Simulation summary

At the PBEsol on rescaled r2SCAN geometries level, a free-standing 1.02 nm thick (100) film of Al3Sc [Pm-3m] (5 atomic layers, both faces Al-terminated, with 6 N atoms/nm² adsorbed in an ordered layer on the top face) (remark: not checked against measurements) shows a [E(slab + n N) − E(slab) − (n/2) E(N$_{2}$)]/n without ZPE of -1.24 eV.